DFT results

Compound	Symmetry	System	Theory	Result
antiperovskite Fe3GaC	-	-	DFT (PBEsol)	density 7.945 g/cc; average distance from each atom to its closest neighbor 2.022 Å; a-axis lattice constant 3.735 Å; mean distance between the gallium site and the 12 closest atoms 2.641 Å
ordered Ge0.5Si0.5O2	Cmmm, no. 65	-0.8% uniaxial deformation along [100]	DFT (PBE)	hole eff. mass (directional harmonic avg.) 1.236 m_e
chalcopyrite CdGeAs2	I-42d	+1.5% biaxial strain in the (001) plane, other dimensions held	SCAN	energy relative to the unstrained structure 4.167 meV per atom; avg. in-plane stress (+ = tension) 1.928 GPa
Pb3HfTi2O9	P4mm, no. 99	-	LAK	theoretical band-gap energy 2.21 eV